Simulation summary

formula	case	method	remark	E_surf [J/m^2]
rocksalt neodymium monophosphide	(001) slab, 8.7 Å film	BLYP+U	doubtful: it includes the strain energy of another functional's geometry	1.7